Calculated properties

crystal  symmetry  functional  median optical transition energy [eV]
LaF3  P6_3/mmc, No. 194  DFT (r2SCAN)  12.20